Calculated properties

## TiRh3(0001) surface (space group P63/mmc), 10.8 Å slab
rev-vdW-DF2 results
WF: 5.0 eV

## Co2WSi2(100) surface (space group I4/mmm), 7.0 Å slab
DFT-r2SCAN results
WF: 5.0 eV